Simulation summary

Within DFT-PBE, In2AlP2Sb [Imm2, orthorhombic] ((100) in-plane biaxial strain of +0.75%) is found to have a volume of 27.7 Å³ per atom. ZrHf2C3 [P-3m1, trigonal] (in the unit cell of ZrTa2C3) was studied in DFT-PBEsol, where its D(E) averaged from about 0.2 eV below to about 0.2 eV above EF equals 0.138 states/eV per atom, its direction-averaged ωp equals 3.445 eV, its basal-plane Drude plasma energy ħω_p equals 3.442 eV, its c-axis Drude plasma frequency equals 3.452 eV, its bulk resistivity × MFP, directional mean equals 28.25 10⁻¹⁶ Ω m² and its ρλ figure of merit for basal-plane transport equals 28.17 10⁻¹⁶ Ω m².